Simulation summary

compound & symmetry & method & remark & energy of formation [eV/atom] \\
\hline
AgCu₂Pt & Ama2, no. 40 & DFT-LDA & doubtful: it includes the strain energy of another functional's geometry & 0.02 \\
Ta₂InC & P6₃/mmc, no. 194 & GGA-PBEsol & - & -0.46 \\